With r2SCAN+rVV10, we obtain for CH3NdO7S (P41) a C11 of 95.7 GPa, a C12 of 5.7 GPa, a C13 of 28.5 GPa, a C33 of 103 GPa, a C44 of 29.5 GPa and a C66 of 12.1 GPa.